First-principles data

According to r2SCAN, FePd$_{2}$Ti in No. 123 has an average Bader charge of Ti of 1.44 e, an average Bader charge of Fe of 0.20 e and an average Bader charge of Pd of -0.82 e. According to r2SCAN+U, F$_{6}$GdV in No. 225 has an energy separation between the spin-up and spin-down valence band maxima of 3.09 eV and an opposite-spin conduction band edge above the CBM of 1.16 eV. At the r2SCAN level, IrPTi in No. 11 shows a mean atomic volume of 14 Å^3/atom. According to r2SCAN+U, Co$_{2}$LiO$_{6}$Te in No. 1 has a net spin moment of 0.1 μ_B/atom.